Computed values

Task: estimate the PET-OMAD-S (machine-learned potential) result for Hf3TiRh4Si4 in P-1.
Answer: vt (polycrystal) 2.904 km s⁻¹ and θD from elastic constants 390.5 K

Q: What does DFT (PBEsol) give for K2PdH3Cl in #38?
A: The vt (polycrystal) is 1.841 km s⁻¹ and the θD from elastic constants is 228.3 K.